Computed values

cubic perovskite CsMgCl<sub>3</sub> [No. 221], at 2 GPa by r²SCAN (remark: without LO-TO splitting) => top zone-centre optical mode 271 cm⁻¹